DFT results

r²SCAN+rVV10 run on OH adsorbed on hydroxylated MgO(111), with 13.1 bridging OH per nm², intact molecule, surface coverage 1.09 nm^-2 (remark: the gap nearly closes, so it's sensitive to the cell and method) finished: nonlocal correlation contribution to the adsorption energy (dispersion) = -0.07 eV, ΔZPE_ads = 0.07 eV, harmonic wavenumber of the highest-frequency adsorbate mode = 3819 cm⁻¹